Simulation summary

SrSb$_2$O$_2$(CO$_3$)$_2$ (space group Ccc2) by HSE -> calculated bandgap 4.2 eV